Simulation summary

As measured, undoped Ta2O5 (phase not stated) has a band gap of 4.2 eV (300 K). SOGGA predicts that Se substituting for O (site 3 of 3) in Ta2O5 (Cmmm) (3.33% Se) has a theoretical widest gap near the Fermi level of 1.407 eV and a theoretical gap between filled and empty levels of 1.407 eV.

DD-RSH-CAM gives In substituting for Si (site 1 of 3) in SnSi7C8 (Fmm2) (1 in 14) (remark: doubtful: the run may have ended in a false, metastable or unconverged electronic or spin state) a theoretical widest gap near the Fermi level of 1.135 eV, a net spin moment of the cell of 0.000 μB and a largest spin moment on one atom of 0.000 μB.

DSH gives FrTlCl3 (francium thallium chloride) (R-3) (remark: doubtful) a theoretical widest gap near the Fermi level of 2.404 eV.

HSE06 gives Al2ScB3N6 (Cm) a theoretical widest gap near the Fermi level of 4.257 eV and a theoretical gap between filled and empty levels of 4.257 eV.

r2SCAN gives Ga substituting for Hg in Mg2CdHgTe4 (magnesium cadmium mercury telluride) (P3m1) (1 in 4) (remark: doubtful: the moment doesn't fit the electron count, so bands are partly filled on this k-mesh) a theoretical widest gap near the Fermi level of 0.641 eV and a theoretical gap between filled and empty levels of 0.000 eV.

CAM-B3LYP predicts that a neutral Se self-interstitial in spinel In2MgSe4 (28-atom cell) has a theoretical widest gap near the Fermi level of 3.564 eV and a theoretical gap between filled and empty levels of 3.564 eV.

WC predicts that Zr substituting for Ba in scheelite-type BaWO4 (I41/a) (1 in 4) has a theoretical widest gap near the Fermi level of 2.373 eV and a theoretical gap between filled and empty levels of 0.159 eV.

mBJ gives Sb substituting for Bi in rhombohedral perovskite AlBiO3 (25% Sb) a theoretical widest gap near the Fermi level of 3.679 eV and a theoretical gap between filled and empty levels of 3.679 eV.

HSE06 gives an isolated sheet of ScBr3 (scandium bromide) a theoretical widest gap near the Fermi level of 4.463 eV and a theoretical gap between filled and empty levels of 4.463 eV.

DD-r2SCANH predicts that CsF2 (cesium fluoride) (I4/mmm) has a theoretical widest gap near the Fermi level of 4.445 eV and a theoretical gap between filled and empty levels of 4.445 eV.

HSE06 gives AgYBaSSe2 (Cmcm) a theoretical widest gap near the Fermi level of 2.198 eV and a theoretical gap between filled and empty levels of 2.198 eV.

GW (G0W0@r2SCAN) gives CdZnIn4O8 (cadmium zinc indium oxide) (C2/m) a theoretical widest gap near the Fermi level of 1.469 eV and a theoretical gap between filled and empty levels of 1.469 eV.

r2SCAN+rVV10 predicts that Ir substituting for Al in WAlO4 (tungsten aluminum oxide) (C2/m) (1 in 8) has a theoretical widest gap near the Fermi level of 0.899 eV and a theoretical gap between filled and empty levels of 0.899 eV.

LDA gives RbNaPtF6 (P312) a theoretical widest gap near the Fermi level of 2.667 eV and a theoretical gap between filled and empty levels of 2.667 eV.

HSE06 predicts that the neutral Al vacancy (next to 4 N) in Al3N2P (I-4m2) (54-atom cell) has a theoretical widest gap near the Fermi level of 0.896 eV and a theoretical gap between filled and empty levels of 0.000 eV.

LC-ωPBE gives H substituting for F in Ba2MgF6 (barium magnesium fluoride) (P-3m1) (1 in 18) a theoretical widest gap near the Fermi level of 12.65 eV and a theoretical gap between filled and empty levels of 12.65 eV.